When tetragonal CsSH (space group #87) is calculated with r2SCAN+rVV10, the number of 5p electrons per cesium atom in filled states is 6.0, the occupied Cs 5p band center relative to the valence band maximum is -7.57 eV, the number of 1s electrons per hydrogen atom in filled states is 0.8, the occupied H 1s band center relative to the valence band maximum is -6.54 eV, the number of 3p electrons per sulfur atom in filled states is 5.0 and the occupied S 3p band center relative to the valence band maximum is -1.14 eV.

When tetragonal Fr2TaI6 (space group #139) is calculated with HSE, the largest sphere-integrated Ta moment magnitude is 0.69 Bohr magnetons.

We ran r²SCAN on monoclinic NiCu5Zn (space group #8) and found that its imaginary part of the interband dielectric function at 3 eV is 7.7 and its imaginary part of the interband dielectric function at 5 eV is 7.5.

When LiTl2MgCl5 (space group Cmc21) is calculated with r2SCAN+rVV10, the mean Bader basin volume V_Bader of Li is 3.6 Å³, the mean Bader basin volume V_Bader of Tl is 29.7 Å³, the mean Bader basin volume V_Bader of Mg is 5.7 Å³ and the mean Bader basin volume V_Bader of Cl is 31.6 Å³.